[HSE] 4H-SiC, Cl_C–Vac_Si center, 4H polytype, charge +2, spin 3/2, on the hexagonal site of Si and the quasi-cubic site of C, about Cs symmetry, nucleus: Si with 4 C at 1.85 to 1.90 Å, 1.85 Å from the atom with the most spin, mean of 2 alike (remark: a state with opposed spins is lower; the ground state is unsure): Voronoi spin population of the atom = 0.010 electrons, l = 0 projected spin population in the atom's PAW sphere = -0.004 electrons, spin-up minus spin-down p occupation in the atom's PAW sphere = -0.009 electrons, integrated d spin density inside the atomic PAW sphere = 0.011 electrons
[HSE] alpha-quartz SiO2 (P3221), C on Si's site next to a vacancy of Si, charge -3, spin 1/2, about C1 symmetry, nucleus: Si with 4 O at 1.60 to 1.64 Å, 1.6 Å from the atom with the most spin (remark: HSE06, which gave the structure, may spread the hole too far): Voronoi spin population of the atom = 0.005 electrons, l = 0 projected spin population in the atom's PAW sphere = -0.004 electrons, spin-up minus spin-down p occupation in the atom's PAW sphere = -0.003 electrons, integrated d spin density inside the atomic PAW sphere = 0.008 electrons
[PBEsol on HSE06 geometries] diamond cubic Si, W_i center, charge +1, spin 1/2, about C3v symmetry, nucleus: Si with 4 Si at 2.34 to 2.38 Å and 1 W at 2.50 Å, 2.5 Å from the atom with the most spin (remark: sensitive to the k-mesh): Voronoi spin population of the atom = 0.019 electrons
[HSE] beta-Si3N4 (P63/m), Si on N's site next to a vacancy of N, charge +1, spin 1/2, on the N site with 3 Si at a mean 1.73 Å and the N site with 3 Si at a mean 1.74 Å, about C1 symmetry, nucleus: Si with 3 N at 1.73 Å, with the most spin: Voronoi spin population of the atom = 0.288 electrons, l = 0 projected spin population in the atom's PAW sphere = 0.048 electrons, spin-up minus spin-down p occupation in the atom's PAW sphere = 0.098 electrons, integrated d spin density inside the atomic PAW sphere = 0.011 electrons
[r2SCAN on HSE06 geometries] monoclinic HfO2, Au_i center, charge 0, spin 1/2, about C1 symmetry, nucleus: Au with 3 O at 2.17 to 2.35 Å and 4 Hf at 2.59 to 2.81 Å, part of the defect and with the most spin (remark: this charge is never the stable one): Voronoi spin population of the atom = 0.281 electrons
[PBEsol on HSE06 geometries] Si2N2O (Cmc2_1, orthorhombic), P_Si–H_i center, charge -1, spin 1/2, about C1 symmetry, nucleus: Si with 1 O at 1.62 Å and 3 N at 1.72 to 1.73 Å, 2.74 Å from the atom with the most spin (remark: this charge is never the stable one): Voronoi spin population of the atom = 0.007 electrons